First-principles data

| Crystal | Space group | System | Method | Remark | Result |
|---|---|---|---|---|---|
| gas-phase reaction [W(OMe)5]2 → 2 W(OMe)5 | - | - | ωB97M(2)//PBE0-D3(BJ) | not checked against measurements; a ground state's spin is unsure | ΔH_diss(298 K) 175.0 kJ/mol |
| Rh | Fm-3m, #225 | [100] tensile test at a constant confining pressure of 8 GPa, other stresses relaxed, stress and strain measured from the hydrostatically compressed state | r2SCAN meta-GGA | run without spin, though a magnetic state lies lower at the highest stress | ΔV/V0 at 1% tensile strain 0.4 %; ΔV/V0 at 2.5% tensile strain 1.0 %; ΔV/V0 at 5% tensile strain 2.1 %; ΔV/V0 at 7.5% tensile strain 3.2 %; ΔV/V0 at 10% tensile strain 4.4 % |
| surface reaction H2(ad) → 2 H(ad) on Mo(110) with coadsorbed (CH3)3CN (2.9 nm⁻²) | - | surface cell area 1.75 nm² | harmonic transition-state theory on optB88-vdW//rev-vdW-DF2 | the same calculation in rev-vdW-DF2 missed its lab check on clean surfaces' barriers; an adsorbed state may be short-lived; it may split as it lands | log10(kf/s⁻¹) at 200 °C 12.7; log10(kf/s⁻¹) at 300 °C 12.8; log10(kf/s⁻¹) at 400 °C 12.8 |
| amorphous indium gallium zinc oxide with an atomic ratio of In:Ga:Zn = 2:3:1 | - | Zn atom (neighbours O at 1.95, 2.00, 2.01 and 2.03 Å; nearest metal Zn at 2.71 Å; 4.12 Å from the defect) at an O vacancy (charge +1; the missing O was bonded to 1 In and 2 Ga; nearest metals Ga at 1.8 Å, In at 2.1 Å, Ga at 2.6 Å, Ga at 3.4 Å and Ga at 3.7 Å) | r2SCAN meta-GGA | a learned potential made the glass; this form is never the stable one in HSE06 | s-orbital spin population in the atom's PAW sphere 0.003 electrons; l = 1 projected spin population in the atom's PAW augmentation sphere 0.001 electrons; d-orbital spin population in the atom's PAW sphere 0.000 electrons |
| m-HfO2 | - | N_O–N_O, charge -1, spin 1/2, on the O site with 4 Hf at a mean 2.20 Å and the O site with 4 Hf at a mean 2.20 Å, about Ci symmetry, nucleus: O with 3 Hf at 2.04 to 2.12 Å, 4.29 Å from the atom with the most spin, mean of 2 alike | HSE06 hybrid DFT | this charge is never the stable one | ¹⁷O A_iso -2.05 MHz; oxygen-17 anisotropic hyperfine constant b, defined by A∥ = a + 2b -0.76 MHz; eQV_zz/h at the ¹⁷O nucleus -0.82 MHz; EFG asymmetry parameter η 0.88; net spin within the atom's Voronoi cell 0.004 electrons; local p-channel spin population (PAW-sphere projection) 0.003 electrons |
| a-Si3N4 with 4.3 NH2/nm² and 4.3 NH/nm² | - | reaction [C6H4S]H* + RuO4 → [C6H4S]ORuO2(OH)* at a full inhibitor layer of benzenethiol (bound by PhSH + NH2* → C6H5S* + NH3; 3.4 per nm²), 1.16 nm² supercell, gas pressure 10 Pa | transition-state theory on optB88-vdW//r2SCAN+rVV10 | not checked against measurements; its edge-sharing tetrahedra may be unusually reactive; one patch of a glass that a learned potential made; the slab has a lower form; with estimated vibrations | log10(net TOF / s⁻¹) at 150 °C, without competing reactions -3.3; log10(net TOF / s⁻¹) at 250 °C, without competing reactions -2.6; log10(net TOF / s⁻¹) at 350 °C, without competing reactions -2.2 |
| clean (100) surface of TiN | - | bis(ethylcyclopentadienyl)ruthenium adsorbed on a full inhibitor layer of hexamethyldisilazane (bound by SiMe3(NHSiMe3) → Si2C6H18N* + ½ H2; 1.7 per nm²), less one molecule per cell,, 1.78 nm² supercell, gas pressure 10 Pa | transition-state theory on r2SCAN+rVV10 | not checked against measurements; with estimated vibrations | log10(θ) at adsorption-desorption equilibrium for the intact molecule, 250 °C, reactions ignored -2.4 |
| cleavage of hydrogen from surface-bound CH3CHCH, with CH2CHCH and H both staying adsorbed, on tetragonal MoSi2(112) terminated by silicon | - | - | r2SCAN+rVV10//rev-vdW-DF2 | the same calculation in rev-vdW-DF2 missed its lab check | Ea from the adsorbed reactant 0.67 eV |
| the reaction dmap* → CH3N(CH3)CH2C(CH3)O* + H* on Si-terminated NiSi2(111) | - | dmap: 1-dimethylamino-2-propoxide | harmonic transition-state theory on r2SCAN+rVV10//rev-vdW-DF2 | the same calculation in rev-vdW-DF2 missed its lab check on barriers; the barrier may be too low, as DFT didn't follow the whole path | log10(kf/s⁻¹) at 200 °C -1.7; log10(kf/s⁻¹) at 300 °C 0.9; log10(kf/s⁻¹) at 400 °C 2.8; log₁₀(k_−1/s⁻¹), reverse step, per site with θ = 1 for each reacting adsorbate, T = 300 °C 5.8 |
| gaseous OsF3 | - | name: osmium trifluoride | ωB97X-D3(BJ) | - | E_ZPE 0.158 eV |
| SiC | P63mc | As on Si's site at the quadruple Shockley stacking fault (4,4) on (0001), 4H polytype, Zhdanov numbers counted towards the Si face, charge +1, relative to its cubic site in the bulk on the polar fault's lower-energy side | HSE06 on r2SCAN geometries (VASP) | not checked against measurements; uncertain by about 0.01 eV from the potential step across the fault | site energy E_site in hexagonal (ABA) stacking at a distance of 0.9 Å from the central plane of the fault in the anion-face direction 0.132 eV; segregation energy in a cubic-stacked layer 1.6 Å from the fault centre towards the cation face 0.123 eV; site energy at 3.5 Å from the fault center toward the anion face (cubic stacking) 0.089 eV |
| amorphous indium gallium zinc oxide with an atomic ratio of In:Ga:Zn = 4:2:3 | - | O atom (bonded to 1 In, 1 Ga and 1 Zn at 1.95 to 2.10 Å), pristine, quenched model 2 | HSE06 on r2SCAN geometries | such values missed their lab check; a learned potential made the glass | ¹⁷O quadrupolar coupling constant C_Q 5.39 MHz |
| GaInO4Zn | P2/m, #10 | point defect Co_Ga, Ga and Zn ordered in rows, charge +1, spin 3/2, about Cs symmetry, nucleus: Zn with 4 O at 1.97 to 2.01 Å, 3.36 Å from the atom with the most spin, mean of 2 alike | HSE06 hybrid DFT | the ground state is unsure; the isotropic part lacks core polarization | smallest-magnitude principal value of the ⁶⁷Zn hyperfine tensor 0.67 MHz; ⁶⁷Zn principal hyperfine coupling constant (intermediate in magnitude) 0.91 MHz; zinc-67 hyperfine interaction along the principal axis of strongest coupling 1.92 MHz |
| RhCl(CO)2 adsorbed on Si-terminated MnP-type RhSi(011) (axes b < a < c) | - | - | rev-vdW-DF2 | - | adsorption zero-point energy difference, adsorbed minus free state -0.01 eV; net atoms-in-molecules (AIM) charge of the adsorbate -1.23 e; ΔΦ_ads at an area of 1.58 nm² per adsorbate 0.46 eV; highest harmonic vibrational frequency of the adsorbate 1851 cm⁻¹ |
| clean, distorted cubic TaN(100) surface | - | O atom (bonded to N, and to Ta of the surface) of intact adsorbed N2O, surface concentration Γ = 0.65 nm⁻² | r2SCAN ΔSCF on r2SCAN+rVV10 geometries | not checked against measurements; the thin slab distorts; the surface is metastable, as it has a lower form; the slab is probably too thin, so it may be 0.4 eV off; at best metastable, as a reacted form is lower | O 1s CLS vs. N-bonded O in gas-phase N2O (WF of the adsorbate-free surface added) -7.72 eV; initial-state component of the O 1s binding energy shift with respect to O bound to N in gaseous N2O, vacuum-referenced by adding the adsorbate-free surface's work function -2.66 eV; final-state contribution to the O 1s core-level shift relative to O bonded to N in gas-phase N2O, with the work function of the adsorbate-free surface added -5.06 eV |
| a-HfO2/a-In3GaZn2O8 stack | - | N on O's site with added H (charge 0; 2.4 Å into the amorphous In3GaZn2O8 from the interface; nearest its centre are H at 0.5 Å, N at 0.5 Å and Zn at 2.1 Å) in a stack | PBEsol on HSE06 geometries | atoms' shifts narrowly missed their lab check; one small model of the interface; a lower structure may be missing | change in initial-state Zn 2p binding energy caused by the defect at one atom 3.7 Å from its centre 0.12 eV; change in initial-state Ga 2p binding energy caused by the defect at one atom 4.0 Å from its centre 0.01 eV; change in initial-state O 1s binding energy caused by the defect at one atom 4.0 Å from its centre 0.01 eV |